Computed values

amorphous indium gallium zinc oxide with an atomic ratio of In:Ga:Zn = 1:4:1, O atom (bonded to 1 In, 2 Ga and 1 Zn; to 2 Ga and 1 Zn without the defect; 2.39 Å from the defect) at an O vacancy with one H 2.6 Å away (charge -1; as H on metal; the missing O was bonded to 1 In and 2 Ga; the metals nearest to the vacant site are Ga at 1.4 Å, In at 1.9 Å, Ga at 2.1 Å, Zn at 3.1 Å and Ga at 3.4 Å)
functional: HSE06 on r2SCAN geometries
remark: such values missed their lab check; a learned potential made the glass; metals trap two of the electrons, and in HSE06 such forms are almost never as stable as charge +1
electric quadrupole coupling constant C_Q of the O-17 nucleus: -4.09 MHz

amorphous indium gallium zinc oxide with an atomic ratio of In:Ga:Zn = 2:1:3, O atom (bonded to 3 In and 1 Zn; 3.46 Å from the defect) at interstitial H (charge -1; as a hydroxyl; nearest metals Zn at 2.5 Å, Zn at 2.6 Å, In at 2.8 Å, Ga at 3.0 Å and In at 3.2 Å)
functional: HSE06 on r2SCAN geometries
remark: such values missed their lab check; a learned potential made the glass; it may ionize in a larger cell; metals trap two of the electrons, and in HSE06 such forms are almost never as stable as charge +1; includes a lasting rearrangement of the glass
electric quadrupole coupling constant C_Q of the O-17 nucleus: 2.61 MHz

amorphous ternary oxide containing indium and gallium in a mole ratio of 3 to 1, O atom (bonded to 4 In; 3.02 Å from the defect) at an O vacancy holding one H (charge +1; as H on metal; the missing O was bonded to 4 In; nearest metals In at 2.2 Å, In at 2.4 Å, In at 2.6 Å, In at 2.7 Å and Ga at 2.9 Å)
functional: r2SCAN
remark: such values missed their lab check; a learned potential made the glass
electric quadrupole coupling constant C_Q of the O-17 nucleus: 3.31 MHz
electric field gradient asymmetry parameter: 0.83

amorphous Ga-Zn oxide (Ga:Zn = 1:2), O atom (bonded to 1 Ga and 3 Zn; 3.66 Å from the defect) at interstitial H (charge +1; as a hydroxyl; nearest metals Zn at 2.2 Å, Ga at 2.5 Å, Zn at 2.5 Å, Zn at 2.9 Å and Ga at 3.0 Å)
functional: LAK on r2SCAN geometries
remark: such values missed their lab check; a learned potential made the glass; the sign means little, as η is near 1
electric quadrupole coupling constant C_Q of the O-17 nucleus: 3.51 MHz

amorphous ternary oxide containing indium and zinc in a mole ratio of 1 to 2, O atom (bonded to 3 In and 1 Zn; 3.67 Å from the defect) at an O vacancy (charge 0; the missing O was bonded to 2 In and 2 Zn; nearest metals In at 1.7 Å, Zn at 2.1 Å, Zn at 2.4 Å, In at 2.6 Å and Zn at 3.2 Å)
functional: HSE06 on r2SCAN geometries
remark: such values missed their lab check; a learned potential made the glass; it may ionize in a larger cell
electric quadrupole coupling constant C_Q of the O-17 nucleus: -2.93 MHz

reduced-density amorphous InGaZnO$_4$ (ρ = 5.53 g cm⁻³), O atom (bonded to 1 In and 2 Ga; 3.74 Å from the defect) at interstitial H (charge +1; as a hydroxyl; nearest metals Ga at 2.3 Å, Zn at 2.4 Å, Zn at 2.5 Å, Zn at 2.5 Å and Ga at 2.9 Å)
functional: HSE06 on r2SCAN geometries
remark: such values missed their lab check; a learned potential made the glass
electric quadrupole coupling constant C_Q of the O-17 nucleus: 5.52 MHz

amorphous ternary oxide containing indium and zinc in a mole ratio of 2 to 1, O atom (bonded to 3 In and 1 Zn at 2.00 to 2.32 Å), pristine, quenched model 7
functional: r2SCAN with semicore states
remark: such values missed their lab check; a learned potential made the glass
electric quadrupole coupling constant C_Q of the O-17 nucleus: -3.00 MHz

amorphous ternary oxide containing indium and zinc in a mole ratio of 1 to 5, O atom (bonded to 2 In and 3 Zn; 2.66 Å from the defect) at an O vacancy holding two H (charge +2; as one H on metal and a hydroxyl; the missing O was bonded to 2 In and 2 Zn; nearest metals Zn at 1.8 Å, In at 2.4 Å, In at 2.4 Å, Zn at 2.8 Å and Zn at 3.6 Å)
functional: HSE06 on r2SCAN geometries
remark: such values missed their lab check; a learned potential made the glass
electric quadrupole coupling constant C_Q of the O-17 nucleus: 1.28 MHz

amorphous indium gallium zinc oxide with an atomic ratio of In:Ga:Zn = 2:3:1, O atom (bonded to 2 In and 1 Ga; 3.23 Å from the defect) at an O vacancy (charge 0; the missing O was bonded to 3 In; nearest metals In at 1.8 Å, In at 2.0 Å, In at 2.5 Å, Zn at 3.4 Å and Ga at 3.5 Å)
functional: HSE06 on r2SCAN geometries
remark: such values missed their lab check; a learned potential made the glass
electric quadrupole coupling constant C_Q of the O-17 nucleus: 5.47 MHz

amorphous indium gallium zinc oxide with an atomic ratio of In:Ga:Zn = 1:3:2, O atom (neighbours Ga at 1.87 Å (which has 4 O), Zn at 1.89 Å (3 O), In at 2.08 Å (5 O); 3.74 Å from the defect) at an O vacancy holding one H (charge -1; as H on metal; the missing O was bonded to 2 In, 1 Ga and 1 Zn; nearest metals Ga at 2.1 Å, In at 2.2 Å, Zn at 2.2 Å, In at 2.4 Å and Zn at 3.2 Å)
functional: LAK on r2SCAN geometries
remark: such values missed their lab check; a learned potential made the glass; it may ionize in a larger cell; metals trap two of the electrons, and in HSE06 such forms are almost never as stable as charge +1
electric quadrupole coupling constant C_Q of the O-17 nucleus: 4.64 MHz
electric field gradient asymmetry parameter: 0.12

amorphous ternary oxide containing indium and zinc in a mole ratio of 1 to 1, O atom (bonded to 2 In and 2 Zn; 3.59 Å from the defect) at an O vacancy holding one H (charge +1; as H on metal; the missing O was bonded to 3 In and 1 Zn; nearest metals Zn at 1.8 Å, In at 2.2 Å, In at 2.3 Å, In at 2.8 Å and In at 2.9 Å)
functional: HSE06 on r2SCAN geometries
remark: such values missed their lab check; a learned potential made the glass
electric quadrupole coupling constant C_Q of the O-17 nucleus: 1.76 MHz

amorphous ternary oxide containing indium and gallium in a mole ratio of 1 to 5, O atom (bonded to 1 In and 2 Ga; 3.52 Å from the defect) at an O vacancy holding one H (charge +1; as H on metal; the missing O was bonded to 1 In and 2 Ga; nearest metals Ga at 1.7 Å, In at 2.1 Å, Ga at 2.3 Å, Ga at 3.2 Å and Ga at 3.4 Å)
functional: r2SCAN
remark: such values missed their lab check; a learned potential made the glass
electric quadrupole coupling constant C_Q of the O-17 nucleus: 5.61 MHz
electric field gradient asymmetry parameter: 0.53

amorphous indium gallium zinc oxide with an atomic ratio of In:Ga:Zn = 1:2:1, O atom (bonded to 2 Ga and 2 Zn; 2.80 Å from the defect) at an O vacancy holding two H (charge 0; as two H on metals; the missing O was bonded to 2 Ga and 1 Zn; nearest metals Ga at 1.7 Å, Zn at 2.6 Å, Ga at 2.6 Å, Ga at 3.1 Å and Ga at 3.1 Å)
functional: LAK on r2SCAN geometries
remark: such values missed their lab check; a learned potential made the glass; includes a lasting rearrangement of the glass
electric quadrupole coupling constant C_Q of the O-17 nucleus: 1.00 MHz

amorphous indium gallium zinc oxide with an atomic ratio of In:Ga:Zn = 1:3:6, O atom (bonded to 1 In and 3 Zn; 2.79 Å from the defect) at an O vacancy with one H 4.0 Å away (charge -1; as H on metal; the missing O was bonded to 2 Ga and 2 Zn; the metals nearest to the vacant site are Ga at 1.3 Å, Zn at 1.8 Å, Zn at 2.0 Å, Zn at 3.1 Å and Ga at 3.6 Å)
functional: r2SCAN
remark: such values missed their lab check; a learned potential made the glass; metals trap two of the electrons, and in HSE06 such forms are almost never as stable as charge +1; includes a lasting rearrangement of the glass
electric quadrupole coupling constant C_Q of the O-17 nucleus: 3.73 MHz
electric field gradient asymmetry parameter: 0.15

amorphous indium gallium zinc oxide with an atomic ratio of In:Ga:Zn = 2:1:1, O atom (bonded to 2 In and 1 Zn; 3.59 Å from the defect) at an O vacancy holding one H (charge -1; as H on metal; the missing O was bonded to 1 In, 1 Ga and 1 Zn; nearest metals Ga at 1.5 Å, In at 1.8 Å, Zn at 2.1 Å, In at 3.6 Å and In at 3.6 Å)
functional: LAK on r2SCAN geometries
remark: such values missed their lab check; a learned potential made the glass; it may ionize in a larger cell; metals trap two of the electrons, and in HSE06 such forms are almost never as stable as charge +1
electric quadrupole coupling constant C_Q of the O-17 nucleus: 4.68 MHz

amorphous indium gallium zinc oxide with an atomic ratio of In:Ga:Zn = 3:1:1, O atom (bonded to 3 In and 1 Zn at 2.00 to 2.33 Å), pristine, quenched model 7
functional: LAK on r2SCAN geometries
remark: such values missed their lab check; a learned potential made the glass
electric quadrupole coupling constant C_Q of the O-17 nucleus: 1.06 MHz